DFT results

crystal	symmetry	system	functional	remark	result
RhCuCo4Ti2	No. 123	m/n superlattice, m = 2, n = 2	r2SCAN	doubtful	near-Fermi-level density of states (DOS, window half-width ≈ 0.4 eV) 0.495 states/eV per atom; DOS spin polarization near E_F -73.53 %; highest spin moment of any atom 1.787 μ_B
ZnAuLa2Si2	No. 187	-	SOGGA	-	near-Fermi-level density of states (DOS, window half-width ≈ 0.4 eV) 0.695 states/eV per atom
CdNb2Ti	No. 131	-	r2SCAN	-	near-Fermi-level density of states (DOS, window half-width ≈ 0.4 eV) 1.182 states/eV per atom
NdCd	Pm-3m	-	LDA+U	doubtful: the run may have ended in a false, metastable or unconverged electronic or spin state	near-Fermi-level density of states (DOS, window half-width ≈ 0.4 eV) 0.846 states/eV per atom; DOS spin polarization near E_F 20.32 %; highest spin moment of any atom 3.870 μ_B